We ran HSE06 hybrid DFT on AgIn6Sb (P4/mmm) and found that its DOS within ~0.2 eV of EF is 0.415 states/eV per atom. When Li2CaZrAs4 (P4mm) (+0.75% biaxial strain in the (110) plane) is calculated with DFT-LDA, the DOS within ~0.2 eV of EF is 0.341 states/eV per atom. We ran MS0 on Cu₄Ni (I4/mmm) and found that its DOS within ~0.2 eV of EF is 0.484 states/eV per atom. When Ni₇Ta (P-6m2) is calculated with SCAN (remark: doubtful: the average over energy may be far from the value at the Fermi level itself, and can even change the other way), the DOS within ~0.2 eV of EF is 1.403 states/eV per atom. When Ge₃Zn₂ (C2/m) is calculated with r2SCAN meta-GGA, the DOS within ~0.2 eV of EF is 0.366 states/eV per atom. We ran HISS on Sr2InBi5 (Cmmm) (+4.5% shear strain between [100] and [010]) (remark: doubtful: it relaxed to a cell whose proportions differ from the given one's by over 8%) and found that its DOS within ~0.2 eV of EF is 0.409 states/eV per atom, its energy difference ΔE with respect to the unstrained lattice is 6.197 meV per atom and its σ_shear is 1.428 GPa. When SrBaSb (I4/mmm) (on the lattice of SrCaSb) is calculated with r2SCAN meta-GGA, the DOS within ~0.2 eV of EF is 0.382 states/eV per atom. When Li3GaTe4 (I-42m) is calculated with DFT (PBEsol), the DOS within ~0.2 eV of EF is 0.423 states/eV per atom.